Computed values

CsMoSO6 (#149) by MACE-MPA-0 (machine-learned potential) => lowest optical phonon at the zone centre (negative if imaginary) 52.10 cm⁻¹
Zr4NbN5 (#166) by PET-OMat-S (machine-learned potential) => lowest optical phonon at the zone centre (negative if imaginary) 102.9 cm⁻¹
Ca2RuNbO6 (#12) by MACE-MPA-0 (machine-learned potential) => lowest optical phonon at the zone centre (negative if imaginary) 87.27 cm⁻¹
CrGeF4 (#15) by DFT (PBEsol) (remark: not the ground state) => lowest optical phonon at the zone centre (negative if imaginary) -161.6 cm⁻¹
Mn6CN2 (#162) by DFT (PBEsol) => lowest optical phonon at the zone centre (negative if imaginary) 182.8 cm⁻¹
ordered Ga0.25Al0.75P (#215) by DFT (PBEsol) => lowest optical phonon at the zone centre (negative if imaginary) 113.8 cm⁻¹, mean electronic relative permittivity 8.893, long-wavelength refractive index (mean over directions) 2.982, birefringence (extraordinary less ordinary index) 0.000
Ta2P3 (#12) by PET-OMat-S (machine-learned potential) => lowest optical phonon at the zone centre (negative if imaginary) 85.10 cm⁻¹
C4H24Cl2N8NiO8Se4 (#2) by rVV10 => lowest optical phonon at the zone centre (negative if imaginary) 45.04 cm⁻¹